Q: What does DFT (r2SCAN) give for Ba2Pd4GaSb3 [P-4m2, No. 115]?
A: The number of 5p electrons per barium atom in filled states is 6.0, the band center ε_5p − EF of occupied Ba states is -13.39 eV, the number of 4d electrons per palladium atom in filled states is 9.4, the band center ε_4d − EF of occupied Pd states is -3.14 eV, the number of 4s electrons per gallium atom in filled states is 1.5 and the band center ε_4s − EF of occupied Ga states is -5.96 eV.

Task: estimate the r2SCAN+rVV10 shifted to the HSE06 gap result for Rb2Ce2ZrSe6 [C2/m, No. 12].
Answer: long-wavelength index of refraction 2.14, ε_inf 4.56, real refractive index (589 nm) 2.22, zero-frequency electronic birefringence Δn(0) 0.161, birefringence value (Δn) at λ = 589 nm 0.198 and energy at which direct absorption first reaches 1 per micrometre 2.83 eV

Task: estimate the DFT (r2SCAN) result for La3YN4 [P2/c, No. 13].
Answer: number of 2p electrons per nitrogen atom in filled states 4.0 and occupied N 2p band centre relative to the VBM -1.38 eV

Q: What does r2SCAN+U give for Fe3O(TeO3)3Cl [P21/c]?
A: The magnetic moment is 0.00 Bohr magnetons per atom.

Q: What does DFT (r2SCAN) give for Co3Ge [Fm-3m, No. 225]?
A: The average Bader charge of Co is 0.00 e and the average Bader charge of Ge is -0.01 e.

Task: estimate the DFT (r2SCAN) result for MgTi2Pt4Zn [R-3m].
Answer: reflectivity at 450 nm 40 %, reflectivity at 550 nm 44 %, reflectivity at 633 nm 50 % and reflectivity at 650 nm 49 %

Task: estimate the r2SCAN+rVV10 result for CaLa2CBi [P4/mmm].
Answer: closest Ca–C contact distance 2.51 angstrom, closest La–C contact distance 2.60 angstrom and closest La–Bi contact distance 3.62 angstrom

Q: What does DFT (r2SCAN) give for Li2AgAl2 [R-3m]?
A: The unscreened free-electron (Drude) plasma energy is 6.42 eV, the minimum unscreened plasma energy over polarizations is 5.73 eV, the energy of the lowest plasmon mode is 13.92 eV, the fraction of incident sunlight absorbed by an opaque specimen is 40 %, the T_vis of a 10 nm film is 18 % and the spectral width of the hyperbolic regime is 0.00 eV.

Q: What does DFT (r2SCAN) give for Co2FeSi [P4/mmm, No. 123]?
A: The unscreened plasma frequency is 5.16 eV, the RMS Fermi velocity is 6.76 ×10⁵ m/s, the ρλ is 13.9 ×10⁻¹⁶ Ω m², the smallest intraband plasma frequency is 5.10 eV, the Drude plasma energy (maximum over directions) is 5.19 eV and the ρλ product along the best axis is 12.7 ×10⁻¹⁶ Ω m².

Task: estimate the r2SCAN+rVV10 shifted to the HSE06 gap result for LaInPo2 [Amm2, No. 38].
Answer: refractive index along the a axis at 589 nm 2.47, index of refraction for b-polarized light (589 nm) 3.14 and c-axis refractive index at 589 nm 4.98

Task: estimate the r2SCAN+rVV10 result for KZnPS4 [P2_1/m, No. 11].
Answer: closest P–S contact distance 2.05 angstrom, closest Zn–S contact distance 2.29 angstrom and closest K–S contact distance 3.27 angstrom

Task: estimate the DFT (r2SCAN) result for Sr2Al3 [Fdd2] (remark: metallic, and in good metals electrons carry most of the heat).
Answer: electronic thermal conductivity κe at 300 K estimated using the Wiedemann-Franz law 5.1 W/(m K), bulk-to-shear modulus ratio 1.67, vl 4.79 km s⁻¹, S-wave velocity VS 2.76 km s⁻¹, Debye-averaged speed of sound 3.06 km s⁻¹, θD 301 K and minimal lattice thermal conductivity (k_min) 0.62 W/(m K)

Q: What does r2SCAN+rVV10 give for Ba5RhBi2 [Pbam, No. 55]?
A: The average Bader volume of Ba is 32.2 Å^3, the average Bader volume of Rh is 43.8 Å^3 and the average Bader volume of Bi is 56.1 Å^3.

Q: What does DFT (r2SCAN) give for Gd2Ir3Al9 [Cmcm, No. 63]?
A: The maximum local spin magnetic moment μ_spin within a sphere is 7.13 μB and the relative energy of the lowest-lying non-altermagnetic spin structure (lowest altermagnet taken as zero) is -1.5 meV per magnetic atom.

Task: estimate the DFT (r2SCAN) result for SrPdP [P2_13, No. 198].
Answer: interband ε2 at 0.5 eV 44, interband ε2 at 0.75 eV 50, interband ε2 at 1 eV 27, interband ε2 at 1.25 eV 8.0, interband ε2 at 1.5 eV 4.0 and interband ε2 at 2 eV 14

Task: estimate the hybrid DFT (HSE06) result for LiZnAcF6 [P312, No. 149].
Answer: computed energy gap 7.74 eV

Q: What does DFT (r2SCAN) give for Ba2Au3Sn [Pmm2, No. 25]?
A: The average Bader volume of Ba is 26.8 Å^3, the average Bader volume of Au is 30.8 Å^3 and the average Bader volume of Sn is 30.9 Å^3.

Q: What does r2SCAN+U give for Mg30CoTiO32 [P4/mmm, No. 123]?
A: The average Bader volume of Mg is 4.5 Å^3, the average Bader volume of Co is 10.9 Å^3, the average Bader volume of Ti is 7.9 Å^3 and the average Bader volume of O is 13.9 Å^3.

Task: estimate the r2SCAN shifted to the HSE06 gap result for K4NaNp3O12 [Im-3m, No. 229].
Answer: long-wavelength index of refraction 1.94, ε_inf 3.77, real refractive index (589 nm) 1.99, Vd 25, energy at which direct absorption first reaches 1 per micrometre 4.23 eV and computed E_onset − Eg 1.28 eV

Task: estimate the DFT (r2SCAN) result for LiCu2SbS4 [I-42m].
Answer: energy above the convex hull 14 meV atom⁻¹, crystal binding energy relative to isolated atoms 3.50 eV atom⁻¹, theoretical density 3.97 g/cc and ΔHf (incl. SOC) -0.532 eV atom⁻¹

Task: estimate the r2SCAN+rVV10 shifted to the HSE06 gap result for Cs2Ce2VSe6 [C2/m, No. 12].
Answer: computed E_onset − Eg 0.12 eV, energy at which direct absorption first reaches 10 per micrometre 1.78 eV, direct contribution to the absorption coefficient at 589 nm 18 per μm and ideal PCE at 0.5 μm absorber thickness (direct transitions only) 0.1 %

Q: What does DFT (r2SCAN) give for RuAgAs [P4/nmm, No. 129]?
A: The absorption cross section per unit volume of a small sphere in water from 400 to 700 nm is 14 μm²/μm³ and the absorption cross section per unit volume of a small sphere in water from 700 to 1350 nm is 3.1 μm²/μm³.

Task: estimate the hybrid DFT (HSE06) result for Rb2TiSeS2 [Cmcm].
Answer: computed energy gap 2.03 eV

Task: estimate the DFT (r2SCAN) result for EuAg4In8 [I4/mmm, No. 139].
Answer: number of 5s electrons per indium atom in filled states 1.2, band center ε_5s − EF of occupied In states -5.57 eV, number of 5p electrons per indium atom in filled states 2.1 and band center ε_5p − EF of occupied In states -3.56 eV